First-principles data

Crystal	Space group	Method	Remark	Result
Ag$_{2}$AsPN$_{4}$	I$\bar{4}$	r²SCAN+D3(BJ)-ATM	-	maximum zone-centre vibrational frequency of the computational cell 989.8 cm-1
Cs2NaAlBr5F	I4mm	DFT (r2SCAN)	-	maximum zone-centre vibrational frequency of the computational cell 622.2 cm-1
Al$_{6}$Ir$_{2}$CoNb$_{2}$Ti	Cmmm	SevenNet-l3i5 (machine-learned potential)	doubtful: it relaxed to a cell whose proportions differ from the given one's by over 8%	maximum zone-centre vibrational frequency of the computational cell 375.1 cm-1; ΔH$_{mix}$ relative to Ti$_{3}$CoIr$_{2}$Al$_{6}$ (Cmmm) and Nb$_{3}$CoIr$_{2}$Al$_{6}$ (Cmmm) -5.114 meV per atom
CoTaSi	F$\bar{4}$3m	hybrid DFT (HSE06)	-	maximum zone-centre vibrational frequency of the computational cell 384.5 cm-1